{"formula": "AlSi4P", "sg": "P3m1, trigonal", "xc": "r²SCAN+rVV10", "D_calc [g/cm³]": 2.32, "E_coh [eV atom⁻¹]": 4.61}
{"formula": "LiY4N4", "sg": "I4/mmm, tetragonal", "xc": "r²SCAN", "atomic volume [Å^3/atom]": 15.2}